Simulation summary

ordered W0.875Mo0.125 (space group Im-3m) by DFT (r2SCAN) → highest phonon energy 31 meV
zinc-blende CdTe (space group F-43m), holes by PBEsol on HSE06 bands + SOC → highest phonon energy 20 meV
HfTi2N3 (space group Immm) by DFT (r2SCAN) → highest phonon energy 83 meV
D03 Ta3W by DFT (r2SCAN) → highest phonon energy 22 meV
zircon ScVO4, electrons in the conduction band by PBEsol on HSE06 bands → highest phonon energy 122 meV
RhTe (space group P63/mmc) by PBEsol + SOC → highest phonon energy 29 meV
Ta2V3Si (space group P63/mmc) by DFT (r2SCAN) → highest phonon energy 54 meV
La3Ru (space group Pnma) by DFT (r2SCAN) → highest phonon energy 18 meV